First-principles data

formula	space group	system	theory	remark	result
H transfer to the surface, SiHOC(CF3)(CHC(CF3)(O))* → SiOC(CF3)(CHC(CF3)(O))* + H*, on Rh(111)	-	-	RPBE//rev-vdW-DF2	not checked against measurements	ΔE of reaction with adsorbates at infinite separation -0.16 eV
Ru	P63/mmc	F trapped at a vacancy, F next to 3 Ru, including the vacancy's formation, F taken from HF with release of H2	r²SCAN+rVV10 on rescaled r²SCAN geometries	not checked against measurements	solution energy without ZPE correction 4.53 eV; ZPE-corrected solution energy (ZPE from r2SCAN) 4.47 eV
gaseous MoBr(CO)3⁺	-	triplet, cation of: bromotricarbonylmolybdenum	ωB97X-D3(BJ)	-	lowest integrated Hirshfeld spin density on a single carbonyl ligand 0.11; highest integrated spin density on one carbonyl ligand (Hirshfeld partitioning) 0.20
amorphous SiO2 surface with an OH density of 4.1 nm⁻²	-	reaction Mo(CO)6 → Mo(CO)5* + CO at a full inhibitor layer of butyltrihydroxysilane (bound by Si(nBu)(OH)3 + H* → SiC4H11O2* + H2O; 2.8 per nm²), lateral cell area 1.45 nm², under 10 Pa of gas	transition-state theory on r²SCAN+rVV10	not checked against measurements; from a constrained structure, not a true saddle; one patch of a glass that a learned potential made; the slab has a lower form; with estimated vibrations	log10 of the site-normalized net reaction rate in s⁻¹ at 150 °C, with competing channels neglected -16.1; log10 of the site-normalized net reaction rate in s⁻¹ at 250 °C, with competing channels neglected -12.8; log10 of the site-normalized net reaction rate in s⁻¹ at 350 °C, with competing channels neglected -10.6
gaseous AsHBr2	-	name: dibromoarsine	ωB97M-V//ωB97X-D3(BJ)	-	Br 4p character of the vertically ionized orbital 59 %; As 4p character of the vertically ionized orbital 24 %; As 4s character of the vertically ionized orbital 9 %; H 1s character of the vertically ionized orbital 7 %; root-mean-square (RMS) radius of the orbital from which the electron is removed in vertical ionization 2.1 Å
Ga1 In1 O4 Zn1	P2/m, monoclinic	nearest-neighbor Al(Ga)–Si(Ga) pair, Ga and Zn ordered in rows, charge +1, atom: Si with 4 O at 1.63 to 1.67 Å, part of the defect	HSE06 ΔSCF on r²SCAN geometries	such values missed their lab check; the frozen core may make Si's shifts 10 to 20% too large	Si 2p core-level binding energy shift relative to substitutional Si on the Ga site in charge state +1 -0.03 eV
indium gallium oxide (amorphous, 1 In per 5 Ga)	-	Ga atom (bonded to 4 O; to 5 O without the defect; 2.17 Å from the defect) at an O vacancy holding one H (charge -1; as H on metal; the missing O was bonded to 3 Ga; nearest metals Ga at 1.8 Å, Ga at 1.9 Å, Ga at 2.2 Å, Ga at 3.3 Å and Ga at 3.9 Å)	LAK on r²SCAN geometries	such values missed their lab check; a learned potential made the glass; metals trap two of the electrons, and in HSE06 such forms are almost never as stable as charge +1	⁷¹Ga quadrupole coupling C_Q (eQV_zz/h) 11.1 MHz
tetragonal P42/nmc Hf0.5Zr0.5O2 with Sn substituting 12.5% of the cations	-	zero pressure, one Hf14Zr14Sn4O64 SQS	r²SCAN+rVV10	this method missed its lab check	mean strain-clamped static permittivity, electronic plus ionic 49.1; minimum principal static dielectric constant (clamped, constant strain) 17.3; intermediate principal static dielectric constant at constant strain 61.1; maximum principal value of the clamped static dielectric tensor (constant strain) 68.9
1T-HfS2	P-3m1	interstitial Si	r²SCAN+rVV10 with HSE06 band edges	a lower state may be missing; a further charge may be stable	lowest stable net charge 1 e
gaseous RuH2(PF3)2	-	name: dihydridobis(trifluorophosphine)ruthenium	binary-encounter-Bethe (BEB) theory on Hartree-Fock orbitals with an ωB97M-V threshold	not checked against measurements; Hartree-Fock's electronic state may differ from DFT's	total electron impact ionisation cross-section at 10 eV 0.122 Å²; total electron impact ionisation cross-section at 12 eV 0.423 Å²; total electron impact ionisation cross-section at 15 eV 1.51 Å²; total electron impact ionisation cross-section at 20 eV 3.64 Å²; total electron impact ionisation cross-section at 30 eV 8.38 Å²; total electron impact ionisation cross-section at 50 eV 13.3 Å²
adsorbate-free β-Ga2O3(010)	-	reaction GaCl3* + TMEDA(g) → GaCl3(TMEDA)* (TMEDA = tetramethylethylenediamine) at a top Ga atom (originally bonded to 3 O), surface unit cell of 1.37 nm²	RPBE//r²SCAN+rVV10	not checked against measurements; a state may be metastable; the surface is metastable, as it has a lower form	reaction energy of the ligand uptake step 0.78 eV
(2×1) Si(100) with H on every dimer atom, one each	-	etch step (*Si)2(*SiH)SiCl + Cl2(g) → (*Si)2SiCl2 + *SiHCl (Cl2 breaking the Si-Si dimer bond), surface unit cell of 1.18 nm²	HSE06-D3(BJ)//r²SCAN+rVV10	r2SCAN+rVV10 missed its lab check on barriers; a lower path may exist	E(TS) − E(adsorbed state) 0.58 eV; transition-state energy relative to the separated reactants 0.28 eV; Eb,rev 3.69 eV; largest cumulative energy rise between any state and a later one on the reaction pathway 0.58 eV